DFT results

| formula | space group | system | functional | surface energy σ [J/m2] |
|---|---|---|---|---|
| Be₄Cu₃Pt | No. 139 | (114) slab | r²SCAN | 1.78 |
| Ac₃C₄ | No. 65 | (021) slab | r²SCAN | 0.65 |